DFT results

r²SCAN run on silicon at the Σ13 (431)[-111] symmetric tilt boundary of body-centered cubic W, replacing the least crowded tungsten atom, one solute atom for every 1.02 nm² (remark: this method missed its lab check) finished: segregation energy from a substitutional site in bulk W (negative if bound) = -0.24 eV